reaction Mo(CH2CHCH2)Cp(CO)2* → MoCp(CO)2* + CH2CHCH2* on Mo(110) precovered with 11.4 H per nm², 1.75 nm² cell
functional: optB88-vdW//rev-vdW-DF2
remark: the same calculation in rev-vdW-DF2 missed its lab check on clean surfaces' barriers; an adsorbed state may be short-lived; the path may rise further; only an estimate, as no saddle converged
activation energy from the adsorbed reactant: 0.25 eV